Calculated properties

## Ge2STe (space group R3m), +0.75% biaxial strain in the (0001) plane
PBEsol results
remark: without LO-TO splitting
maximum zone-center phonon frequency (no LO-TO splitting): 203 1/cm

## trigonal Ag₃HfRh₈ (space group P3m1, trigonal)
PET-MAD-S 1.6 (machine-learned potential) results
remark: without LO-TO splitting
maximum zone-center phonon frequency (no LO-TO splitting): 317 1/cm